Calculated properties

Q: What does HSE06 with spin–orbit coupling give for electrons in CaIn2P2 (R-3m)?
A: The Seebeck coefficient (1e+18 cm⁻³ doping, 900 K) is -633 uV/K, the Seebeck coefficient (1e+19 cm⁻³ doping, 900 K) is -440 uV/K, the Seebeck coefficient (1e+20 cm⁻³ doping, 900 K) is -259 uV/K and the Seebeck coefficient (1e+21 cm⁻³ doping, 900 K) is -121 uV/K.

Task: estimate the r2SCAN meta-GGA result for F4La2Te (R-3m).
Answer: mean phonon frequency ⟨ω⟩ for La atoms 126 1/cm, mean phonon frequency ⟨ω⟩ for Te atoms 100 1/cm and mean phonon frequency ⟨ω⟩ for F atoms 256 1/cm

When BrNa (Fm-3m) is measured, the zone-centre LO phonon is 207 cm⁻¹.
Q: What does r2SCAN and r2SCAN+rVV10 give for rocksalt BrNa (Fm-3m)?
A: The wavenumber of the highest-lying longitudinal polar phonon is 214 1/cm.

Task: estimate the HSE06 with spin–orbit coupling result for BiS2 (C2/m).
Answer: 900 K conductivity-to-relaxation-time ratio (undoped) 0.0026 ×10¹⁸ per Ω m s

Task: estimate the r2SCAN+U and HSE06 result for Eu2FeH6 (Fm-3m).
Answer: high-frequency dielectric constant 4.85, lattice contribution to the permittivity ε_latt 6.54, index of refraction (n) 2.20, optical anisotropy Δn 0.000, below-gap reflectance 0.141 and electronic polarizability 12.9 Å³ per formula unit

Task: estimate the r2SCAN with spin–orbit coupling result for ZnTe (P63mc).
Answer: 900 K conductivity-to-relaxation-time ratio (undoped) 0.00016 ×10¹⁸ per Ω m s

Q: What does r2SCAN meta-GGA give for P2Ru2Y (I4/mmm)?
A: The phonon energy at which the cumulative resistivity at 77 K reaches 50% of its total is 16 meV.

Q: What does r2SCAN meta-GGA give for MgO6PtTe (P-31c)?
A: The highest lattice vibrational frequency is 706 1/cm, the highest LO phonon frequency at Γ is 706 1/cm, the average phonon frequency ⟨ω⟩ is 412 1/cm, the Debye temperature from the mean phonon frequency is 791 K, the largest gap in the phonon spectrum is 109 1/cm and the zero-point energy is 76.7 meV atom⁻¹.